Simulation summary

Fe2MnNi3 [Amm2], (110) slab, 7.4 Å slab by PET-OMat-S (machine-learned potential) => surface energy 2.36 J m-2